Cd₆ZnSb₂Te₄ (C2/c, No. 15); r2SCAN+rVV10; net spin moment: 0.0 μB per atom
Cu₁₆Zn₈ThGe₇S₃₂ (Cm, No. 8); B3LYP; density: 4.27 g cm⁻³
(011̄8) Ti₃Mo₂Ru₂ surface (R3̄m, No. 166); r2SCAN; surface formation energy: 3.1 J/m2
Nb5Bi2 (I4/mmm); r2SCAN; bulk elastic modulus: 60 GPa
AgGaGe2O6 (C2/c), (11-1) surface; r2SCAN; surface formation energy: 0.9 J/m2
Ba₄Cu₃Si (Amm2, No. 38); r2SCAN; enthalpy of formation: -0.1 eV atom⁻¹
Pb₃CdRu₄O₁₄ (R3̄m, No. 166); r2SCAN+U (remark: the magnetic order is undecided); net spin moment: 0.3 μB per atom
GeAs₂O₇ (P1, No. 1); r2SCAN+rVV10; density: 4.39 g cm⁻³; formation energy ΔEcp relative to the most competing phases: 30 meV atom⁻¹; cohesive energy: 4.44 eV atom⁻¹